Computed values

Formula & Symmetry & Case & Functional & Theoretical band gap [eV] \\
\hline
SrAu2Al2 & I4/mmm & (100) surface, 8.6 Å film & PBEsol & 0.00 \\